DFT results

Formula & Space group & Case & Functional & Superconducting temperature with 0.05 holes per atom in r2SCAN [K] & Superconducting temperature by anisotropic theory with 0.05 holes per atom in r2SCAN [K] & Electron-phonon coupling λ with 0.05 holes per atom in r2SCAN & Logarithmic mean energy of the phonons that couple with 0.05 holes per atom in r2SCAN [meV] \\
\hline
AlP & P42/mnm & carriers: holes, per-atom: 0.05 & r²SCAN & 0.1 & 0.2 & 0.31 & 23.7 \\